Calculated properties

TASK predicts that Si7C5 [P31m] has a harmonic mean of the directional hole effective masses of 0.553 mₑ.
HSE06 gives Ba₂PdO₄ [Cmmm, no. 65] an enthalpy of formation of -1.6 eV/atom.
PBEsol gives Be₂Zn₃CdSe₂Te₄ [C2, no. 5] ([100] axis strained uniaxially by +1%) a lowest zone-center optical phonon frequency (negative if imaginary) of 44.01 cm⁻¹.
HSEsol gives AgAu [Pmma, no. 51] a volume per atom of 17 Å3/atom.